- amorphous InGaZnO4 (cooled at 3 K/ps), O atom (neighbours Ga at 1.88 Å (which has 4 O), Ga at 2.00 Å (5 O), In at 2.18 Å (5 O), In at 2.28 Å (5 O); 2.24 Å from the defect) at an O vacancy (charge 0; the missing O was bonded to 3 In; nearest metals In at 1.7 Å, In at 2.1 Å, In at 2.4 Å, Ga at 2.9 Å and Ga at 3.5 Å): r²SCAN (remark: such values missed their lab check; a learned potential made the glass) nuclear quadrupole coupling constant C_Q of ¹⁷O -2.69 MHz, electric field gradient asymmetry parameter 0.34